{"compound": "one B atom on free-standing monolayer h-BN with a six-atom hole (one ring) whose 6 rim atoms each carry one H", "method": "RPBE-D3(0) on r2SCAN+rVV10 geometries", "remark": "r2SCAN+rVV10 missed the one such barrier measured; bonds of the sheet break open; changing places with one of the sheet's atoms may be far easier; partly strain, at r2SCAN+rVV10's lattice constant", "ETS for permeation (relative to the free atom) [eV]": -0.14, "penetration TS energy referenced to an adatom on the defect-free sheet [eV]": 0.42}
{"compound": "one F atom on free-standing monolayer 1H-MoS2 with a double S vacancy spanning both faces at minimum separation", "method": "RPBE-D3(0) on r2SCAN+rVV10 geometries", "remark": "r2SCAN+rVV10 missed the one such barrier measured; bonds of the sheet break open; partly strain, at r2SCAN+rVV10's lattice constant", "ETS for permeation (relative to the free atom) [eV]": -1.79, "energy of the penetration transition state referenced to ½ F2 [eV]": -0.81, "penetration TS energy referenced to an adatom on the defect-free sheet [eV]": -0.35}
{"compound": "one P guest atom on free-standing monolayer 1H-MoS2 in which one S of the top face is swapped for O", "method": "RPBE-D3(0) on r2SCAN+rVV10 geometries", "remark": "r2SCAN+rVV10 missed the one such barrier measured; bonds of the sheet break open; partly strain, at r2SCAN+rVV10's lattice constant", "ETS for permeation (relative to the free atom) [eV]": 2.59, "penetration TS energy referenced to an adatom on the defect-free sheet [eV]": 3.46}
{"compound": "one iridium atom on free-standing graphene with a six-atom hole (one ring) whose 6 rim atoms are replaced by oxygen", "method": "rev-vdW-DF2 on r2SCAN+rVV10 geometries", "remark": "the same calculation in r2SCAN+rVV10 missed its lab check", "energy at the penetration transition state, referenced to the free atom [eV]": -0.58, "saddle-point energy for permeation through the sheet, relative to an adatom on the pristine sheet [eV]": 0.93}
{"compound": "one In atom adsorbed on a freestanding 1H-MoS2 monolayer bearing one upper-surface V_S, at 2% biaxial tension", "method": "RPBE on r2SCAN+rVV10 geometries", "remark": "the same calculation in r2SCAN+rVV10 missed its lab check; the top is a crossing of two electronic states", "energy at the penetration transition state, referenced to the free atom [eV]": 3.80, "saddle-point energy for permeation through the sheet, relative to an adatom on the pristine sheet [eV]": 4.78}
{"compound": "one Cr atom adsorbed on a freestanding 1H-MoS2 monolayer bearing one upper-surface V_S, at 4% biaxial tension", "method": "rev-vdW-DF2 on r2SCAN+rVV10 geometries", "remark": "the same calculation in r2SCAN+rVV10 missed its lab check; the top is a crossing of two electronic states", "energy at the penetration transition state, referenced to the free atom [eV]": -0.91, "saddle-point energy for permeation through the sheet, relative to an adatom on the pristine sheet [eV]": 0.88}